Calculations on Ag1 Au1 Br3 Cl3 Cs2 (Fmm2) with rSCAN (remark: doubtful: it includes the strain energy of another functional's geometry) yield an energy of mixing from Cs2AgAuCl6 and Cs2AgAuBr6 in the I4/mmm structure of 3.9 meV/atom.